Computed values

Crystal  Symmetry  Case  Theory  Remark  Result
Zr2Pt7  C2/m  -  r2SCAN  -  D(E) averaged from about 0.2 eV below to about 0.2 eV above E<sub>F</sub> 0.587 states/eV per atom
Ca<sub>6</sub>Tl<sub>2</sub>O  Fm-3m  -  vdW-DF3-opt1  -  D(E) averaged from about 0.2 eV below to about 0.2 eV above E<sub>F</sub> 1.077 states/eV per atom
CoPtPdNi<sub>5</sub>  P4/mmm  -  MS0  -  D(E) averaged from about 0.2 eV below to about 0.2 eV above E<sub>F</sub> 0.896 states/eV per atom; DOS spin polarization near E<sub>F</sub> -61.34 %; maximum local spin moment 2.015 μB
Au5Ni2  I4/mmm  at 2 GPa  PBEsol  -  D(E) averaged from about 0.2 eV below to about 0.2 eV above E<sub>F</sub> 0.687 states/eV per atom; DOS spin polarization near E<sub>F</sub> -45.45 %
MgAg<sub>5</sub>P  P4/mmm  -  MS-B86bl  -  D(E) averaged from about 0.2 eV below to about 0.2 eV above E<sub>F</sub> 0.324 states/eV per atom
Ti<sub>3</sub>InO  Cmcm  -  PBEsol  -  D(E) averaged from about 0.2 eV below to about 0.2 eV above E<sub>F</sub> 0.606 states/eV per atom
Ag<sub>5</sub>In<sub>3</sub>  C2/m  -  HSE06  doubtful: the cells may differ in a second way, such as a distortion that only some of them made, so their differences needn't come from the stated change  D(E) averaged from about 0.2 eV below to about 0.2 eV above E<sub>F</sub> 0.247 states/eV per atom
Ca<sub>8</sub>Pd  Fm-3m  -  HSE06  doubtful  D(E) averaged from about 0.2 eV below to about 0.2 eV above E<sub>F</sub> 0.719 states/eV per atom; polycrystalline Poisson's ratio ν (Hill average) 0.268; speed of sound (longitudinal, polycrystalline) 4.112 km s⁻¹; speed of sound (shear waves, polycrystal) 2.314 km s⁻¹; θ<sub>D</sub> from the mean sound velocity 223.2 K
UIr<sub>3</sub>  Pm-3m  -  rSCAN  -  D(E) averaged from about 0.2 eV below to about 0.2 eV above E<sub>F</sub> 1.001 states/eV per atom; mean Fermi speed 2.579 10⁵ m/s
Zr2W2N3  C2/m  -0.8% uniaxial strain along [100]  r²SCAN+SOC  -  D(E) averaged from about 0.2 eV below to about 0.2 eV above E<sub>F</sub> 0.247 states/eV per atom
MoAl<sub>8</sub>  I4/mmm  -  PBEsol  -  D(E) averaged from about 0.2 eV below to about 0.2 eV above E<sub>F</sub> 0.498 states/eV per atom
PtPdNi<sub>5</sub>  Imm2  -  PBEsol  -  D(E) averaged from about 0.2 eV below to about 0.2 eV above E<sub>F</sub> 1.610 states/eV per atom; DOS spin polarization near E<sub>F</sub> -72.25 %; maximum local spin moment 0.708 μB
Zr<sub>5</sub>Zn<sub>2</sub>Al  I4/mmm  -  PBEsol  -  D(E) averaged from about 0.2 eV below to about 0.2 eV above E<sub>F</sub> 0.864 states/eV per atom; G<sub>VRH</sub> 42.70 GPa; polycrystalline Young's modulus (Hill) 113.2 GPa; elastic stiffness constant C<sub>11</sub> 154.3 GPa; elastic stiffness constant C<sub>12</sub> 75.88 GPa; elastic stiffness constant C<sub>13</sub> 95.71 GPa
Y<sub>4</sub>Hf<sub>3</sub>  I4/mmm  -  r²SCAN+SOC  doubtful: the average over energy may be far from the value at the Fermi level itself, and can even change the other way  D(E) averaged from about 0.2 eV below to about 0.2 eV above E<sub>F</sub> 1.432 states/eV per atom
YCrRh6  P4/mmm  on the lattice of YCrPt6  PBEsol  -  D(E) averaged from about 0.2 eV below to about 0.2 eV above E<sub>F</sub> 1.008 states/eV per atom; DOS spin polarization near E<sub>F</sub> 5.91 %; orbital magnetic moment of the most magnetic element 0.006 μB
LuV2O6  C2/m  -  r2SCAN  -  D(E) averaged from about 0.2 eV below to about 0.2 eV above E<sub>F</sub> 0.475 states/eV per atom; DOS spin polarization near E<sub>F</sub> 100 %; maximum local spin moment 0.543 μB
Mn<sub>7</sub>Ni  Im-3m  -  TASK  -  D(E) averaged from about 0.2 eV below to about 0.2 eV above E<sub>F</sub> 0.840 states/eV per atom; DOS spin polarization near E<sub>F</sub> -10.93 %; maximum local spin moment 3.289 μB
S  Pm-3m  -  WC  -  D(E) averaged from about 0.2 eV below to about 0.2 eV above E<sub>F</sub> 0.443 states/eV per atom
Rh  -  (110)-plane biaxial strain: +1%  HISS  -  D(E) averaged from about 0.2 eV below to about 0.2 eV above E<sub>F</sub> 0.741 states/eV per atom; mean Fermi speed 8.869 10⁵ m/s; strain energy per atom 4.873 meV/atom; mean biaxial stress (tension positive) 5.859 GPa
MgNi<sub>4</sub>Zn<sub>3</sub>  P4/mmm  -  optB86b-vdW  -  D(E) averaged from about 0.2 eV below to about 0.2 eV above E<sub>F</sub> 0.282 states/eV per atom
B11 TiAu  P4/nmm  (001)-plane biaxial strain: -2%  HSE06  -  D(E) averaged from about 0.2 eV below to about 0.2 eV above E<sub>F</sub> 0.360 states/eV per atom; mean Fermi speed 6.169 10⁵ m/s
PtSbSe  P3m1  -  PBEsol  -  D(E) averaged from about 0.2 eV below to about 0.2 eV above E<sub>F</sub> 0.454 states/eV per atom; mean Fermi speed 7.100 10⁵ m/s; G<sub>VRH</sub> 16.48 GPa; polycrystalline Young's modulus (Hill) 45.87 GPa; ΔE (vs. P213 phase) 76.60 meV/atom; polycrystalline Poisson's ratio ν (Hill average) 0.392
LaPtGaN  P4/nmm  under uniaxial strain of +1.2% in the [100] direction  MN12-L  -  D(E) averaged from about 0.2 eV below to about 0.2 eV above E<sub>F</sub> 0.293 states/eV per atom
Zr<sub>4</sub>Ag  C2/m  -  vdW-DF-cx  -  D(E) averaged from about 0.2 eV below to about 0.2 eV above E<sub>F</sub> 1.108 states/eV per atom